* LaAuCu<sub>4</sub> (space group F-43m, #216), Pt at the Au position (Pt<sub>Au</sub>), 1 of 4 replaced: r2SCAN+SOC (remark: doubtful: it includes the strain energy of another functional's geometry) energy of substitution -0.1 eV
* TiTaCo2Al4 (space group P4mm), V substituting for Ta, 1 in 4: GGA-PBEsol energy of substitution 0.2 eV
* B<sub>7</sub>P<sub>2</sub>As<sub>3</sub>Sb<sub>2</sub> (space group R3m, #160), Ni at the B position (Ni<sub>B</sub>) (next to 1 As and 3 P), 1 of 28 replaced: r2SCAN+rVV10 energy of substitution 1.0 eV
* MgPt5P (space group P4/mmm), Se substituting for P, 1 in 4: HSE06 hybrid DFT (remark: doubtful: it includes the strain energy of another functional's geometry) energy of substitution 2.0 eV